DFT results

- PbHfS3 (Pnma): derived from a search for surface states (r²SCAN+rVV10) surface-to-bulk band gap ratio (semilocal DFT) 100 %
- Sr₃Ga₂O₆ (No. 14): derived from a search for surface states (r²SCAN) (remark: may differ on a face or cut of like energy) surface-to-bulk band gap ratio (semilocal DFT) 95 %
- Mg2HgZnSe4 (I-42m): derived from a search for surface states (r²SCAN) (remark: may differ on a face or cut of like energy) surface-to-bulk band gap ratio (semilocal DFT) 98 %
- CdAlSbTe (No. 160): derived from a search for surface states (r²SCAN) surface-to-bulk band gap ratio (semilocal DFT) 100 %
- ordered ZnTe₀.₈₇₅S₀.₁₂₅ (No. 216): derived from a search for surface states (r²SCAN+rVV10) surface-to-bulk band gap ratio (semilocal DFT) 100 %
- ordered Cd₀.₂Zn₀.₈Se (No. 160): derived from a search for surface states (r²SCAN+rVV10) (remark: may differ on a face or cut of like energy) surface-to-bulk band gap ratio (semilocal DFT) 100 %
- Nd₂ZnPtO₆ (No. 14): derived from a search for surface states (r²SCAN) (remark: may differ on a face or cut of like energy; 4f levels left out) surface-to-bulk band gap ratio (semilocal DFT) 87 %
- zinc blende BeTe: derived from a search for surface states (r²SCAN+rVV10) surface-to-bulk band gap ratio (semilocal DFT) 85 %
- ZnGeAsP (Cc): derived from a search for surface states (r²SCAN+rVV10) (remark: may differ on a face or cut of like energy) surface-to-bulk band gap ratio (semilocal DFT) 39 %
- CaAg2Te2 (P-3m1): derived from a search for surface states (r²SCAN+rVV10) surface-to-bulk band gap ratio (semilocal DFT) 99 %
- CuCd₂GaTe₄ (No. 82): derived from a search for surface states (r²SCAN) surface-to-bulk band gap ratio (semilocal DFT) 100 %
- CaV2O6 (C2/m): derived from a search for surface states (r²SCAN) surface-to-bulk band gap ratio (semilocal DFT) 85 %
- Cu2MgSiSe2S2 (C2): derived from a search for surface states (r²SCAN) surface-to-bulk band gap ratio (semilocal DFT) 100 %
- orthorhombic YAlO₃: derived from a search for surface states (r²SCAN) (remark: may differ on a face or cut of like energy) surface-to-bulk band gap ratio (semilocal DFT) 66 %
- Ca₂SiO₄ (No. 55): derived from a search for surface states (r²SCAN) (remark: a learned potential puts a cut that couldn't be used 0.34 J/m² lower; the crystal distorts in a learned potential) surface-to-bulk band gap ratio (semilocal DFT) 37 %
- AgZn₂InTe₄ (No. 82): derived from a search for surface states (r²SCAN+rVV10) surface-to-bulk band gap ratio (semilocal DFT) 100 %
- Cu2ZnSiS4 (Pc): derived from a search for surface states (r²SCAN+rVV10) surface-to-bulk band gap ratio (semilocal DFT) 94 %
- SrMg₂Ga₂N₄ (No. 83): derived from a search for surface states (r²SCAN) (remark: may differ on a face or cut of like energy) surface-to-bulk band gap ratio (semilocal DFT) 60 %
- TlPO₃ (No. 114): derived from a search for surface states (r²SCAN) surface-to-bulk band gap ratio (semilocal DFT) 99 %
- Ti3GeO8 (C222): derived from a search for surface states (r²SCAN) (remark: may differ on a face or cut of like energy) surface-to-bulk band gap ratio (semilocal DFT) 92 %
- OsSbSe (No. 14): derived from a search for surface states (r²SCAN) (remark: may differ on a face or cut of like energy) surface-to-bulk band gap ratio (semilocal DFT) 27 %
- SrZn₂P₂ (No. 164): derived from a search for surface states (r²SCAN) surface-to-bulk band gap ratio (semilocal DFT) 100 %
- Mg2GeO4 (Fd-3m): derived from a search for surface states (r²SCAN) surface-to-bulk band gap ratio (semilocal DFT) 65 %
- HoSc(BO₃)₂ (No. 148): derived from a search for surface states (r²SCAN) (remark: may differ on a face or cut of like energy; 4f levels left out) surface-to-bulk band gap ratio (semilocal DFT) 90 %
- Y3SbO7 (Cmcm): derived from a search for surface states (r²SCAN) surface-to-bulk band gap ratio (semilocal DFT) 75 %
- ordered ZnTe₀.₈₇₅Se₀.₁₂₅ (No. 111): derived from a search for surface states (r²SCAN+rVV10) (remark: may differ on a face or cut of like energy) surface-to-bulk band gap ratio (semilocal DFT) 100 %
- LaTaON₂ (No. 69): derived from a search for surface states (r²SCAN) (remark: may differ on a face or cut of like energy; the crystal distorts in a learned potential) surface-to-bulk band gap ratio (semilocal DFT) 100 %
- InSiSe₃ (No. 162): derived from a search for surface states (r²SCAN+rVV10) surface-to-bulk band gap ratio (semilocal DFT) 100 %
- Tm₂TeS₂ (No. 71): derived from a search for surface states (r²SCAN+rVV10) (remark: may differ on a face or cut of like energy; 4f levels left out) surface-to-bulk band gap ratio (semilocal DFT) 100 %
- CdZnTe2 (I-42d): derived from a search for surface states (r²SCAN+rVV10) (remark: may differ on a face or cut of like energy) surface-to-bulk band gap ratio (semilocal DFT) 100 %
- GaAl₂As₃ (No. 9): derived from a search for surface states (r²SCAN) (remark: may differ on a face or cut of like energy) surface-to-bulk band gap ratio (semilocal DFT) 70 %
- pyrochlore Nd₂Pt₂O₇: derived from a search for surface states (r²SCAN) (remark: may differ on a face or cut of like energy; 4f levels left out) surface-to-bulk band gap ratio (semilocal DFT) 0.00 %